Computed values

Crystal & Space group & Method & Result \\
\hline
H$_{4}$Li$_{2}$Mg & No. 55 & r²SCAN & mean atoms-in-molecules (AIM) basin volume for Li 3.6 Å^3; mean atoms-in-molecules (AIM) basin volume for Mg 5.7 Å^3; mean atoms-in-molecules (AIM) basin volume for H 13.2 Å^3 \\
Hf$_{3}$Ni$_{7}$P$_{4}$ & No. 12 & r²SCAN & mean atoms-in-molecules (AIM) basin volume for Hf 12.3 Å^3; mean atoms-in-molecules (AIM) basin volume for Ni 11.2 Å^3; mean atoms-in-molecules (AIM) basin volume for P 15.1 Å^3 \\
HfO$_{5}$Y$_{2}$ & No. 63 & r²SCAN & mean atoms-in-molecules (AIM) basin volume for Y 13.2 Å^3; mean atoms-in-molecules (AIM) basin volume for Hf 10.6 Å^3; mean atoms-in-molecules (AIM) basin volume for O 17.3 Å^3 \\
F$_{6}$HRu & No. 2 & r²SCAN+rVV10 & mean atoms-in-molecules (AIM) basin volume for Ru 9.4 Å^3; mean atoms-in-molecules (AIM) basin volume for H 0.8 Å^3; mean atoms-in-molecules (AIM) basin volume for F 13.8 Å^3 \\
Bi$_{2}$Sr$_{2}$Zn & No. 72 & r²SCAN+rVV10 & mean atoms-in-molecules (AIM) basin volume for Sr 21.9 Å^3; mean atoms-in-molecules (AIM) basin volume for Zn 18.0 Å^3; mean atoms-in-molecules (AIM) basin volume for Bi 51.9 Å^3 \\
Sb2Po2Se & R-3m & r²SCAN+rVV10 & mean atoms-in-molecules (AIM) basin volume for Sb 25.9 Å^3; mean atoms-in-molecules (AIM) basin volume for Po 40.4 Å^3; mean atoms-in-molecules (AIM) basin volume for Se 28.2 Å^3 \\
Ti4Ta2Zn3C3 & C2/c & r²SCAN & mean atoms-in-molecules (AIM) basin volume for Ti 9.9 Å^3; mean atoms-in-molecules (AIM) basin volume for Ta 14.8 Å^3; mean atoms-in-molecules (AIM) basin volume for Zn 20.3 Å^3; mean atoms-in-molecules (AIM) basin volume for C 12.2 Å^3 \\
Ge$_{2}$Ni$_{5}$ & No. 185 & r²SCAN & mean atoms-in-molecules (AIM) basin volume for Ni 10.9 Å^3; mean atoms-in-molecules (AIM) basin volume for Ge 12.8 Å^3 \\
C$_{9}$H$_{19}$AlN$_{2}$ & No. 59 & r²SCAN+rVV10 & mean atoms-in-molecules (AIM) basin volume for N 13.8 Å^3; mean atoms-in-molecules (AIM) basin volume for H 6.8 Å^3; mean atoms-in-molecules (AIM) basin volume for Al 4.4 Å^3; mean atoms-in-molecules (AIM) basin volume for C 10.8 Å^3 \\
CaNpO$_{8}$Se$_{2}$ & No. 2 & r²SCAN+U & mean atoms-in-molecules (AIM) basin volume for Ca 11.9 Å^3; mean atoms-in-molecules (AIM) basin volume for Np 14.5 Å^3; mean atoms-in-molecules (AIM) basin volume for Se 16.1 Å^3; mean atoms-in-molecules (AIM) basin volume for O 15.6 Å^3 \\
FrUI6 & C2 & r²SCAN+U & mean atoms-in-molecules (AIM) basin volume for Fr 48.4 Å^3; mean atoms-in-molecules (AIM) basin volume for U 20.7 Å^3; mean atoms-in-molecules (AIM) basin volume for I 55.5 Å^3 \\
As$_{6}$Cu$_{7}$O$_{24}$Pb$_{2}$ & No. 2 & r²SCAN+U & mean atoms-in-molecules (AIM) basin volume for Pb 21.0 Å^3; mean atoms-in-molecules (AIM) basin volume for Cu 10.1 Å^3; mean atoms-in-molecules (AIM) basin volume for As 7.4 Å^3; mean atoms-in-molecules (AIM) basin volume for O 13.7 Å^3 \\
LaPPd$_{2}$Si & No. 107 & r²SCAN & mean atoms-in-molecules (AIM) basin volume for La 20.2 Å^3; mean atoms-in-molecules (AIM) basin volume for Pd 18.1 Å^3; mean atoms-in-molecules (AIM) basin volume for Si 13.6 Å^3; mean atoms-in-molecules (AIM) basin volume for P 19.6 Å^3 \\
Al$_{2}$La$_{3}$Pd$_{6}$ & No. 229 & r²SCAN & mean atoms-in-molecules (AIM) basin volume for La 24.2 Å^3; mean atoms-in-molecules (AIM) basin volume for Pd 21.2 Å^3; mean atoms-in-molecules (AIM) basin volume for Al 13.0 Å^3 \\
Mg$_{4}$Sn$_{4}$Sr$_{3}$ & No. 71 & r²SCAN & mean atoms-in-molecules (AIM) basin volume for Sr 21.4 Å^3; mean atoms-in-molecules (AIM) basin volume for Mg 8.8 Å^3; mean atoms-in-molecules (AIM) basin volume for Sn 53.2 Å^3 \\
AgS3Br & P-1 & r²SCAN+rVV10 & mean atoms-in-molecules (AIM) basin volume for Ag 21.3 Å^3; mean atoms-in-molecules (AIM) basin volume for S 25.0 Å^3; mean atoms-in-molecules (AIM) basin volume for Br 31.6 Å^3 \\
MnN2S2 & P-1 & r²SCAN+rVV10 & mean atoms-in-molecules (AIM) basin volume for Mn 8.9 Å^3; mean atoms-in-molecules (AIM) basin volume for N 17.1 Å^3; mean atoms-in-molecules (AIM) basin volume for S 24.8 Å^3 \\
Au7Al5 & C2/m & r²SCAN & mean atoms-in-molecules (AIM) basin volume for Au 23.7 Å^3; mean atoms-in-molecules (AIM) basin volume for Al 7.0 Å^3 \\
AlCoLa & No. 12 & r²SCAN & mean atoms-in-molecules (AIM) basin volume for La 22.8 Å^3; mean atoms-in-molecules (AIM) basin volume for Co 20.8 Å^3; mean atoms-in-molecules (AIM) basin volume for Al 16.9 Å^3 \\
ordered Hg$_{0.5}$Cd$_{0.5}$S & No. 62 & r²SCAN+rVV10 & mean atoms-in-molecules (AIM) basin volume for Hg 24.5 Å^3; mean atoms-in-molecules (AIM) basin volume for Cd 18.9 Å^3; mean atoms-in-molecules (AIM) basin volume for S 26.3 Å^3 \\
La$_{6}$O$_{12}$W & No. 148 & r²SCAN & mean atoms-in-molecules (AIM) basin volume for La 18.9 Å^3; mean atoms-in-molecules (AIM) basin volume for W 9.0 Å^3; mean atoms-in-molecules (AIM) basin volume for O 15.2 Å^3 \\
FrIn$_{3}$I$_{8}$ & P-3m1, #164 & r²SCAN+rVV10 & mean atoms-in-molecules (AIM) basin volume for Fr 49.1 Å^3; mean atoms-in-molecules (AIM) basin volume for In 24.9 Å^3; mean atoms-in-molecules (AIM) basin volume for I 56.9 Å^3 \\
BiBr$_{6}$CaK & No. 163 & r²SCAN+rVV10 & mean atoms-in-molecules (AIM) basin volume for K 22.3 Å^3; mean atoms-in-molecules (AIM) basin volume for Ca 13.7 Å^3; mean atoms-in-molecules (AIM) basin volume for Bi 21.9 Å^3; mean atoms-in-molecules (AIM) basin volume for Br 43.2 Å^3 \\
As$_{2}$Rh$_{5}$Y & No. 71 & r²SCAN & mean atoms-in-molecules (AIM) basin volume for Y 15.2 Å^3; mean atoms-in-molecules (AIM) basin volume for Rh 16.9 Å^3; mean atoms-in-molecules (AIM) basin volume for As 14.9 Å^3 \\